Simulation summary

## NiAs-type MgSe (space group P63/mmc), +2% biaxial strain in the (0001) plane
r2SCAN results
E_strain: 7.707 meV/atom
direction-averaged in-plane stress σip (positive for tension): 2.966 GPa

## wurtz-stannite Cu2CdSiSe4, +2.25% shear deformation between [100] and [001]
PET-OMat-S (machine-learned potential) results
E_strain: 0.766 meV/atom
tangential stress: 0.482 GPa

## TiPdGe (space group P-62m), uniaxially strained by -0.5% along [11-20]
PET-OMat-S (machine-learned potential) results
E_strain: 0.174 meV/atom
uniaxial stress (+ tensile, − compressive): -0.669 GPa

## Ni2AgCuIn2 (space group P3m1), -2% isotropic strain within the (11-20) plane
LDA results
remark: doubtful
E_strain: 7.562 meV/atom

## NiCu2 (space group I4/mmm), uniaxially strained by -1.6% along [110]
PET-OMAD-S (machine-learned potential) results
E_strain: 0.728 meV/atom
uniaxial stress (+ tensile, − compressive): -1.297 GPa

## orthorhombic YAlO3, ε = +2.4% along [100], all other strain components zero
PBEsol results
E_strain: 5.399 meV/atom
uniaxial stress (+ tensile, − compressive): 7.014 GPa

## AgHSe (space group Aem2), +3% biaxial strain parallel to (100), zero out-of-plane strain
r2SCAN+rVV10 results
E_strain: 4.018 meV/atom
direction-averaged in-plane stress σip (positive for tension): 0.968 GPa

## In2GaAlP3Sb (space group Cm), +2% isotropic strain within the (001) plane
PBEsol results
E_strain: 5.584 meV/atom
direction-averaged in-plane stress σip (positive for tension): 1.772 GPa